{"formula": "C22H14N2O2S", "sg": "C2/c", "case": "(100) in-plane biaxial strain of +1.6%", "xc": "LDA", "computed E_gap [eV]": 1.60}